First-principles data

formula & symmetry & system & method & remark & result \\
\hline
(11-20)-oriented AgCu surface & P3m1 & d$_{slab}$ = 4.1 Å & r2SCAN meta-GGA & doubtful: it includes the strain energy of another functional's geometry & surface energy 1.21 J/m² \\
(010)-oriented Hf$_2$TiCN$_2$ surface & Imm2 & d$_{slab}$ = 4.5 Å & DFT (PBE) & - & work function 2.55 eV \\